Calculated properties

According to r2SCAN meta-GGA, C15 LaRh2 has a density of 10.22 g/cm³, an energy above competing phases of -92 meV/atom, a cohesive energy of 5.67 eV/atom and a states at Fermi level of 0.41 per eV per atom. At the r2SCANh level, orthorhombic Li7N2Cl (Cmmm, No. 65) shows a volume of 11.6 Å³ per atom.